DFT results

We ran HISS+SOC on the (1 0 1) surface of tetragonal BaRh2B2 (I4/mmm, No. 139) (11.0 Å film) and found that its E_vac − EF is 3.72 eV.
We ran HSE06 on V5Cr (Cmmm) (remark: doubtful: it includes the strain energy of another functional's geometry) and found that its E_f is 0.13 eV/atom.
When half-Heusler TiPtGe is calculated with DSH, the computed largest energy gap near the Fermi level is 1.394 eV and the computed highest occupied to lowest unoccupied eigenvalue gap is 1.394 eV.
When orthorhombic Ti3AlO (Cmcm, No. 63) is calculated with LDA, the density of states N(E) averaged over approximately EF ± 0.2 eV is 0.610 states/eV per atom.
When the (10-10) surface of Ba2MgF6 (P-3m1) (14.9 Å film) is calculated with HSE12+SOC, the computed bandgap energy is 7.23 eV.
When a (001) surface slab of BaIrAs2 (about 11 Å thick (on the ordered crystal's own axes)) is calculated with SG4, the density of states N(E) averaged over approximately EF ± 0.2 eV is 0.564 states/eV per atom.
When a neutral Al vacancy (12-fold site) in PdAl6Ge2 (P31m) (27-atom cell, from the pure elements) is calculated with MACE-MPA-0 (machine-learned potential), the E_form is 0.24 eV.
When triclinic silica (P1, No. 1) is calculated with DSH, the computed largest energy gap near the Fermi level is 11.18 eV and the computed highest occupied to lowest unoccupied eigenvalue gap is 11.18 eV. In the lab, SiO2 (amorphous, fused silica) shows a band gap of 9.0 eV (298 K).
We ran MS-B86bl on K2LaReN4 (I-4) and found that its reciprocal of the direction-averaged inverse hole effective mass is 2.505 m_e.
When the (1 0 0) surface of tetragonal MgZrRh (P4/nmm, No. 129) (6.5 Å film) is calculated with HSE06 (remark: doubtful: it includes the strain energy of another functional's geometry), the surface energy γ is 1.60 J/m^2.
When a (001) film of CrIr2 (about 8 Å thick ({0001} on the underlying hexagonal axes), with Au for the outermost Ir) is calculated with PBEsol+DMFT, the computed bandgap energy is 0.00 eV.
We ran BEEF-vdW on a v_In^{0} center (next to 4 Sb and 2 Te) in tetragonal In2SbTe (P4/mmm, No. 123) (32-atom cell) and found that its density of states N(E) averaged over approximately EF ± 0.4 eV is 0.401 states/eV per atom.
We ran r²SCAN on the (1 0 1) surface of tetragonal Ni3AuZn2 (P4/mmm, No. 123) (8.0 Å film) and found that its mean nearest-neighbour distance is 2.445 Å, its geometric slab thickness excluding atomic radii is 7.057 Å and its shortest interatomic distance d_min is 2.378 Å.
We ran PBEsol on the (1 1 0) surface of tetragonal MgCdSSe (P4/mmm, No. 123) (8.2 Å film) and found that its computed bandgap energy is 0.00 eV.
We ran HSE06 on the (10-10) surface of hexagonal Zr3NiCu2Al3 (P-62m, No. 189) (16.9 Å film) and found that its computed bandgap energy is 0.00 eV.
We ran LDA on the (11-20) surface of hexagonal tungsten dinitride (P6_422, No. 181) (9.7 Å film) (remark: doubtful: it includes the strain energy of another functional's geometry) and found that its surface energy γ is 2.76 J/m^2.
When monoclinic Al5P4Sb (C2/m, No. 12) is calculated with PBEsol, the a-axis length is 6.228 Å, the lattice parameter b is 3.599 Å, the lattice parameter c is 15.66 Å, the crystallographic density Dx is 3.633 g/cm^3, the mean nearest-neighbour distance is 2.514 Å and the avg. distance from P to its 6 NNs is 2.517 Å.
When an As_Bi center in monoclinic Ca2ScBiO6 (P2_1/c, No. 14) (1 in 4) is calculated with r²SCAN, the substitutional energy is -1.39 eV.
When tetragonal Ca2ScPd3 (P4/mmm, No. 123) is calculated with PET-OMAD-S (machine-learned potential), the C44 is 30.46 GPa, the isotropic Poisson ratio (VRH) is 0.331, the aggregate compressional wave velocity VP is 4.095 km s⁻¹, the aggregate shear-wave velocity VS is 2.057 km s⁻¹ and the Debye temperature from elastic constants is 254.2 K.
When ThSi2-type yttrium disilicide is calculated with HSE06 (remark: doubtful: it includes the strain energy of another functional's geometry), the E_f is -0.57 eV/atom.
We ran PET-OMat-S+D3(BJ) (machine-learned potential) on rhombohedral Hf4TeS3H4Br4 (R3m, No. 160) and found that its modulus of rigidity (Hill average) is 20.86 GPa, its Young's modulus (Voigt–Reuss–Hill average) is 53.84 GPa, its C11 is 165.6 GPa, its C12 is 42.67 GPa, its C13 is 7.99 GPa and its C33 is 39.13 GPa.
When a v_Ni^{0} center (9-fold site) in hexagonal HfNiAl (P-62m, No. 189) (27-atom cell) is calculated with r²SCAN, the density of states N(E) averaged over approximately EF ± 0.4 eV is 0.482 states/eV per atom.
When a v_Cs^{0} center in rhombohedral CsCrSe2 (R-3m, No. 166) (52-atom cell) is calculated with r²SCAN, the net spin magnetic moment per cell is 38 μ_B and the maximum local spin moment is 3.185 μ_B.
We ran LDA on monoclinic WMoS3Se (P2/m, No. 10) and found that its reciprocal of the direction-averaged inverse hole effective mass is 0.832 m_e.